Crystal  Space group  Case  Functional  Result  expt.
tetragonal Pt2Au2IrO5  P42/mmc  -  r2SCAN  theoretical band gap 0.0 eV  -
orthorhombic Gd2Mn2O7  Imma  -  r²SCAN+U  total magnetic moment per atom 1.8 Bohr magnetons per atom  -
triclinic SrY2BiSe6  P-1  -  r2SCAN  formation energy -1.7 eV atom⁻¹  -
monoclinic ZrO2  C2/c  non-spin-polarized  r2SCAN  formation energy -3.6 eV atom⁻¹  ZrO2 (phase not stated): formation enthalpy -1090 kJ/mol (298 K)
trigonal MnTi2GeO6  P-3  -  PET-OMat, harmonic, on a structure that the potential relaxed and DFT didn't  MLIP-predicted lowest ω_opt(Γ) (< 0 if imaginary) 74 cm-1; ω_max(Γ) (MLIP, no LO-TO splitting) 701 cm-1; lowest cell-doubling zone-boundary phonon frequency (MLIP, imaginary modes shown as negative) 40 cm-1; frequency of the most unstable phonon mode with a machine-learned interatomic potential (negative, or 0 if all modes are stable) 0 cm-1; highest phonon frequency from a machine-learned interatomic potential 704 cm-1; mean phonon frequency ⟨ω⟩ (MLIP) 339 cm-1  -
rhombohedral TiMo6Mn  R-3m  -  r2SCAN  D_calc 9.24 g/cc; energy above the convex hull of competing phases 73 meV/atom; cohesive energy Ec 5.23 eV atom⁻¹; electronic density of states at the Fermi level N(EF) 0.71 per eV per atom  -
Bi3RhZrIr3O14  C2/m  (010) surface  r2SCAN  γ_surf 1.2 J/m2  -
orthorhombic Zn2(CO3)S  Pccn  -  r²SCAN+rVV10  mean atomic volume 14 Å³ per atom  -
NbV2Mn4Ga  I4/mmm  double counting: fixed, kelvin: 600  PBEsol+DMFT at 600 K with a fixed double counting  spectral weight on magnetic ions normalised to the total at the poorer edge of the DMFT energy gap, assigned 0 if there is no gap or a broad band sets it 0.00 %  -
Co2PdBi  P3  -  r²SCAN+rVV10  formation energy -0.1 eV atom⁻¹  -
triclinic CuIn2WO4  P-1  -  r2SCAN  D_calc 7.15 g/cc; energy above the convex hull of competing phases 61 meV/atom; cohesive energy Ec 5.02 eV atom⁻¹; electronic density of states at the Fermi level N(EF) 0.09 per eV per atom  -
tetragonal CuCo3O4  P42/mmc  -  PET-OMat, harmonic, on a structure that the potential relaxed and DFT didn't  MLIP-predicted lowest ω_opt(Γ) (< 0 if imaginary) 34 cm-1; ω_max(Γ) (MLIP, no LO-TO splitting) 538 cm-1; lowest cell-doubling zone-boundary phonon frequency (MLIP, imaginary modes shown as negative) 19 cm-1; frequency of the most unstable phonon mode with a machine-learned interatomic potential (negative, or 0 if all modes are stable) 0 cm-1; highest phonon frequency from a machine-learned interatomic potential 549 cm-1; mean phonon frequency ⟨ω⟩ (MLIP) 292 cm-1  -